DFT results

trigonal CdMg2ZnS4 (P3m1, trigonal), P3m1 order with 30% unlike pairs / r²SCAN / energy relative to the P3m1 ordering with 20% unlike pairs 0.062 meV atom⁻¹
trigonal WTiSi2C4 (P3m1, trigonal), P3m1 order with 40% unlike pairs / rSCAN (remark: doubtful: it includes the strain energy of another functional's geometry) / energy relative to the P3m1 ordering with 20% unlike pairs 65.96 meV atom⁻¹
trigonal ZrNb2Si2C5 (P3m1, trigonal), P3m1 order with 30% unlike pairs / HSE06 (remark: doubtful: it includes the strain energy of another functional's geometry) / energy relative to the P3m1 ordering with 20% unlike pairs 22.16 meV atom⁻¹
trigonal Ga4NP2As (P3m1, trigonal), P3m1 order with 40% unlike pairs / r²SCAN / energy relative to the P3m1 ordering with 20% unlike pairs -1.367 meV atom⁻¹